Calculated properties

1. FeCu₃S₄ [#121], Sb-for-Fe substitution, 1 of 4 replaced: DFT-HSE06 total magnetic moment per cell 9.001 μ_B, largest local spin magnetic moment μ_spin 3.594 μ_B
2. LaSrNaBr₆ [#143], neutral Br self-interstitial, 27 atoms/cell: DFT-r2SCAN total magnetic moment per cell 1 μ_B, largest local spin magnetic moment μ_spin 0.515 μ_B
3. Zn₅MgO₆ [#6], Ag-for-Zn substitution (site 3 of 5), 1 of 10 replaced: r2SCAN+D3(BJ) total magnetic moment per cell 1 μ_B, largest local spin magnetic moment μ_spin 0.296 μ_B
4. wurtzite-stannite Cu2ZnGeS4 [Pmn21], Fe substituting for Cu, 1 in 8: DFT-r2SCAN total magnetic moment per cell 3 μ_B, largest local spin magnetic moment μ_spin 2.776 μ_B